Simulation summary

At the r2SCAN+rVV10 level, a free-standing (-111) film of 6 cation layers cut from monoclinic (P21/c) Hf0.5Zr0.5O2 (Hf and Zr in alternate planes, 2×1 cell, bare) (remark: not checked against measurements) shows an effective coordination number in cation layer 1 (counted from the surface, mean of both faces) of 5.8, an effective coordination number in cation layer 2 (counted from the surface, mean of both faces) of 6.8 and an effective coordination number in cation layer 3 (counted from the surface, mean of both faces) of 6.7. At the r2SCAN+rVV10 level, an unsupported 5-cation-layer (010) slab cleaved from ferroelectric o-ZrO2 (Pca21) (bulk polarization along c, pristine surfaces) (remark: not checked against measurements; it may have no barrier to the lower form; only metastable) shows an effective coordination number in cation layer 1 (counted from the face with the higher vacuum level) of 5.0, an effective coordination number in cation layer 2 (counted from the face with the higher vacuum level) of 6.0, an effective coordination number in cation layer 3 (counted from the face with the higher vacuum level) of 6.2, an effective coordination number in cation layer 4 (counted from the face with the higher vacuum level) of 6.3 and an effective coordination number in cation layer 5 (counted from the face with the higher vacuum level) of 4.9. According to r2SCAN+rVV10, a free-standing (100) film of 4 cation layers cut from non-polar orthorhombic (Pbcn) HfO2 (indexed on a 4.9 × 5.7 × 5.2 Å cell, bare) (remark: not checked against measurements) has an effective coordination number in cation layer 1 (counted from the surface, mean of both faces) of 4.7 and an effective coordination number in cation layer 2 (counted from the surface, mean of both faces) of 5.9.